{"compound": "MoF6 adsorbed on bare Pt(111)", "system": "coverage 0.94 per nm², intact", "method": "r2SCAN+rVV10", "closest bonding distance of adsorbate F to surface Pt [Å]": 2.61, "largest adsorption-induced change in Mo-F bond length [Å]": 0.039}